Calculations on Y3Cu4Si4 [Immm] with r²SCAN yield a product of resistivity and electron mean free path along the least favourable axis of 49.8 ×10⁻¹⁶ Ω m².